Simulation summary

methylated amorphous SiO2 (a model of SiOCH), with 2.8 Si-CH3 and 1.4 OH per nm², reaction O-H* + SiMe2(NMe2)2 → O-SiMe2(NMe2)* + HNMe2 (SiMe2(NMe2)2 = bis(dimethylamino)dimethylsilane), 1.45 nm² cell
functional: r2SCAN+rVV10
remark: one patch of a glass that a learned potential made; the slab may have a lower form
length of the new Si-O bond in the product: 1.64 Å

(2×1) Si(100) with H on every dimer atom, one each, etch step (*Si)2Si(OH)2 + H2O(g) + NH3(g) → (*Si)Si(OH)3 + *SiH + NH3(g) (H2O breaking the Si-Si back bond, with NH3 as the proton's relay; once the site has reacted with 1 H2O), surface area of 1.18 nm² per cell
functional: r2SCAN+rVV10
length of the new Si-O bond in the product: 1.64 Å
length of the new Si-H bond in the product: 1.49 Å

(0001)-oriented 4H-SiC whose topmost Si atoms each carry one OH, etch step (*C)3Si(OH) + H2O(g) → (*C)2Si(OH)2 + *CH (H2O breaking the Si-C back bond), simulation cell of 0.98 nm²
functional: r2SCAN+rVV10
remark: on the hexagonally stacked one of this polytype's two terraces
length of the new Si-O bond in the product: 1.63 Å
length of the new C-H bond in the product: 1.08 Å

a-Si$_{3}$N$_{4}$ surface model with 4.3 NH$_{2}$ sites and 4.3 NH sites per nm², etch step (*N)3Si(NH2) + H2O(g) → (*N)3Si(OH) + NH3(g) (H2O replacing NH2), scission of the 1.73 Å bond at the Si with starting Si-N bonds of 1.73, 1.73, 1.79 and 1.79 Å, in-plane cell area 1.16 nm²
functional: r2SCAN+rVV10
remark: its edge-sharing tetrahedra may be unusually reactive; one patch of a glass that a learned potential made; one site of one small amorphous model; the surface is metastable, as it has a lower form
length of the new Si-O bond in the product: 1.65 Å